When the (100) face of Pt8Al [#139] (film thickness 4.1 Å) is calculated with DFT-LDA, the average DOS within approximately ±0.2 eV of the Fermi level is 1.979 states/eV per atom.